Compound & Symmetry & System & Method & Result \\
\hline
La6In2Sb & - & (10-10) film, about 8 Å thick (on the ordered crystal's own axes), with Zn for the outermost In & DFT (PBEsol) & work function 2.92 eV \\
LuAgSn & - & slab cut parallel to the (10$\bar{1}$0) plane, thickness ~8 Å, Cu replacing the outermost Ag atoms & HSE06 hybrid DFT & density of states within about 0.2 eV of the Fermi level 0.371 states/eV per atom \\
TaRu$_2$Ge & No. 139 & - & BEEF-vdW & density of states within about 0.2 eV of the Fermi level 0.386 states/eV per atom; mean Fermi velocity 4.971 10⁵ m/s \\
La$_2$InGa(110) & No. 225 & slab thickness = 16.2 Å & r2SCAN+D3(BJ)-ATM & work function 2.92 eV \\